HfZrPtS₆ (P3m1) / BEEF-vdW / volume: 23 Å^3/atom